Calculated properties

Os2OF8 (space group C2/m)
functional: r²SCAN+rVV10
mean Bader charge (Os): 2.65 e
mean Bader charge (O): -0.83 e
mean Bader charge (F): -0.56 e

Ba2Ca2BiSbO (space group I4mm)
functional: r²SCAN+rVV10
mean Bader charge (Ba): 1.29 e
mean Bader charge (Ca): 1.42 e
mean Bader charge (Bi): -1.92 e
mean Bader charge (Sb): -1.97 e
mean Bader charge (O): -1.54 e

BaGeS3 (space group P2_1/c)
functional: r²SCAN+rVV10
mean Bader charge (Ba): 1.53 e
mean Bader charge (Ge): 1.42 e
mean Bader charge (S): -0.98 e

Fe2AlB2 (space group P4/mbm)
functional: DFT (r2SCAN)
mean Bader charge (Fe): -0.04 e
mean Bader charge (Al): 2.23 e
mean Bader charge (B): -1.07 e